Q: What does r2SCAN meta-GGA give for the (301) surface of Bi12NiO20 (space group I23) (ending in Bi over Bi and 3 O)?
A: The m_loc of the uppermost O sites is 0.08 μB and the m_loc of the uppermost Ni sites is 1.80 μB.

Task: estimate the r2SCAN+U result for the (001) surface of WOF3 (space group P212121) (ending in half a plane of F over W).
Answer: m_loc of the uppermost W sites 0.05 μB

Task: estimate the r2SCAN meta-GGA result for the (1 0 1) tetragonal Heusler Rh2FeSb surface (outermost layer a half-occupied layer of Fe, subsurface Rh).
Answer: m_loc of the uppermost Fe sites 3.26 μB

Task: estimate the r2SCAN meta-GGA result for the (110) surface of Ti5Se4 (space group I4/m) (ending in Se over Ti).
Answer: m_loc of the uppermost Ti sites 0.90 μB

Task: estimate the r2SCAN meta-GGA result for the (103) surface of CeRu2Si2 (space group I4/mmm) (ending in Ru over Si).
Answer: m_loc of the uppermost Ce sites 0.97 μB

Task: estimate the r2SCAN meta-GGA result for the (100) surface of lacunar spinel GaV4Se8 (space group F-43m) (ending in 4 Se over 2 V).
Answer: m_loc of the uppermost V sites 1.59 μB

Q: What does r2SCAN+U give for the (1 1 1) Ca1 F6 Mn1 surface (space group No. 225) (outermost layer a half-occupied layer of Ca, subsurface 3 F)?
A: The m_loc of the uppermost Mn sites is 2.42 μB.

Q: What does r2SCAN+U give for the (0001) Ca4 F10 Mn1 surface (space group No. 166) (outermost layer F, subsurface Ca, F, F, Ca, F and F)?
A: The m_loc of the uppermost Mn sites is 4.36 μB.